{"formula": "Sr4MnRe3Si4", "sg": "I-42m, No. 121", "xc": "PBEsol", "remark": "not the ground state", "alloy formation enthalpy from the P4/nmm parent compounds SrMnSi and SrReSi [meV per atom]": -12.21, "Poisson's ratio from the Hill-averaged bulk and shear moduli": 0.201, "polycrystalline longitudinal sound velocity [km/s]": 3.183, "vt (polycrystal) [km/s]": 1.948, "Debye temperature derived from elastic moduli [K]": 224.7}